Simulation summary

## gaseous LaBr2, name: lanthanum dibromide
binary-encounter-Bethe (BEB) theory on G0W0 levels//ωB97X-D3(BJ) results
remark: not checked against measurements
maximum total electron ionization cross section σ_max: 16.0 Å²
peak position of the electron-impact ionization cross section: 55 eV